First-principles data

According to r2SCAN+rVV10//rev-vdW-DF2, the CH3CH2CH2CH2 adsorbate on Co(0001) (remark: the same calculation in rev-vdW-DF2 missed its lab check) has an E_form using CH4 gas and H2 gas as references of 2.07 eV.
According to optB88-vdW//rev-vdW-DF2, O_ad on TiAl(110) (γ phase, Al-terminated) (remark: the same calculation in rev-vdW-DF2 missed its lab check) has an E_form using H2O gas and H2 gas as references of -2.23 eV.
At the RPBE//rev-vdW-DF2 level, NiO(dmap) adsorbed on Ni(111) (dmap: 1-dimethylamino-2-propoxide) (remark: the same calculation in rev-vdW-DF2 missed its lab check) shows an E_f [Ni(s)/CH4(g)/H2O(g)/NH3(g)/H2(g) references] of 6.58 eV.
At the RPBE//rev-vdW-DF2 level, CoF on Co/Si-terminated CoSi(100) (remark: the same calculation in rev-vdW-DF2 missed its lab check) shows a ΔE_f (vs. Co(s), HF(g), H2(g)) of 0.10 eV.
At the r2SCAN+rVV10//rev-vdW-DF2 level, NiCp adsorbed on Si-terminated NiSi2(111) (remark: the same calculation in rev-vdW-DF2 missed its lab check) shows a ΔE_f (vs. Ni(s), CH4(g), H2(g)) of 5.27 eV.
According to rev-vdW-DF2, CCHCHC adsorbed on O-precovered Ir(111) with 5.8 O atoms per nm² (simulation cell of 1.03 nm² in the surface plane) (remark: this method missed its lab check on clean surfaces) has an E_form using CH4 gas and H2 gas as references of 4.81 eV and a change in E_ads with respect to the pristine surface (positive = less strongly bound) of 1.04 eV.
According to RPBE//rev-vdW-DF2, CC(C)O adsorbed on Ru(10-15) (remark: the same calculation in rev-vdW-DF2 missed its lab check) has a formation energy w.r.t. CH4(g) + H2O(g) + H2(g) of 5.16 eV.
At the optB88-vdW//rev-vdW-DF2 level, SiH adsorbed on Mo(110) precovered with 6.2 Br per nm² (1.12 nm² cell) (remark: the same calculation in rev-vdW-DF2 missed its lab check on clean surfaces) shows an E_form using SiH4 gas and H2 gas as references of -0.93 eV and a change in E_ads with respect to the pristine surface (positive = less strongly bound) of 0.46 eV.
At the DD-PBE0 level, the fluorine-on-oxygen substitutional defect in In2O3 (amorphous) (site-averaged, Fermi level at the conduction band minimum (n-type limit), ½F2 and ½O2 references) (remark: a learned potential made the glass; not checked against measurements; some sites trap no further electrons) shows an E_form, charge state +1 of -1.28 eV.
According to r2SCAN+rVV10//rev-vdW-DF2, SiHN(C(CH3)(NCH(CH3)2))(CH(CH3)2) adsorbed on Co/Si-terminated CoSi2(110) (remark: the same calculation in rev-vdW-DF2 missed its lab check) has a reaction energy of formation from gaseous CH4, NH3, SiH4 and H2 of 5.41 eV.
According to r2SCAN+rVV10//rev-vdW-DF2, iPr-amd adsorbed on Ni/Si-terminated NiSi(111) (iPr-amd: N,N'-diisopropylacetamidinate) (remark: the same calculation in rev-vdW-DF2 missed its lab check) has a formation energy w.r.t. CH4(g) + NH3(g) + H2(g) of 5.24 eV.
According to optB88-vdW//rev-vdW-DF2, BC on Al/Sc-terminated Al3Sc(111) (remark: the same calculation in rev-vdW-DF2 missed its lab check) has a formation energy w.r.t. BH3(g) + CH4(g) + H2(g) of 0.72 eV.
At the rev-vdW-DF2 level, Rh(CH3)(PF3)2 adsorbed on Al/Rh-terminated RhAl(110) (remark: this method missed its lab check) shows an E_f [Rh(s)/CH4(g)/HF(g)/PH3(g)/H2(g) references] of -4.22 eV.
At the rev-vdW-DF2 level, the AlF2 adsorbate on W(110) (remark: this method missed its lab check) shows a ΔE_f (vs. Al(s), HF(g), H2(g)) of -4.02 eV.
According to RPBE//rev-vdW-DF2, CoH on Al/Co-terminated CoAl(110) (remark: the same calculation in rev-vdW-DF2 missed its lab check; may include the slab's own magnetism) has an E_f relative to Co(s) and H2(g) of 0.55 eV.
At the HSE06 level, a vacant O site near the boundary between a nitrided SiO2 film and the polar faces of the 4H polytype of SiC (2.0 Å into the amorphous SiO2 from interface 1, the Si face, (0001), of 4H-SiC against nitrided SiO2, at a site bonded to 2 Si, Fermi level at the VBM of 4H-SiC, against O2 molecules) (remark: one site in one model; probably a metastable form; not checked against measurements) shows an E_form(q = +2) of 2.12 eV and an E_form(q = +1) of 5.16 eV.